First-principles data

BaCO₃ (R3m), uniaxially strained by +3% along [0001] by DFT-PBEsol → computed lowest direct bandgap 4.556 eV